Calculated properties

Within rev-vdW-DF2, ordered Sn0.75Ge0.25S2 in #10 is found to have an average of the 3 shortest interatomic distances from the S site of 2.555 Å.

WMo3S8 in Pm was studied in r2SCAN+D3(BJ), where its average of the 3 shortest interatomic distances from the S site equals 2.431 Å.